Computed values

We ran hybrid DFT (HSE06) on Tc on Si's site in 4H-SiC in P63mc (4H polytype, charge +1, spin 1, on the quasi-cubic site of Si, about C3v symmetry, nucleus: Si with 4 C at 1.87 to 1.91 Å, 3.09 Å from the atom with the most spin, mean of 3 alike) (remark: the isotropic part lacks core polarization) and found that its ²⁹Si HFC A$_{xx}$ (principal value of smallest magnitude) is -20.0 MHz, its intermediate-magnitude principal value of the ²⁹Si hyperfine tensor is -20.4 MHz and its largest-magnitude principal component of A(²⁹Si) is -26.7 MHz.
We ran hybrid DFT (HSE06) on an Au–Sn defect pair (Au$_\text{Si}$–Sn$_\text{Si}$) in diamond cubic silicon (charge +1, spin 1, about C3v symmetry, nucleus: Si with 3 Si at 2.34 to 2.37 Å and 1 Sn at 2.54 Å, 4.24 Å from the atom with the most spin, mean of 3 alike) (remark: the ground state is unsure; the isotropic part lacks core polarization) and found that its ²⁹Si HFC A$_{xx}$ (principal value of smallest magnitude) is -0.77 MHz, its intermediate-magnitude principal value of the ²⁹Si hyperfine tensor is -0.95 MHz and its largest-magnitude principal component of A(²⁹Si) is -5.72 MHz.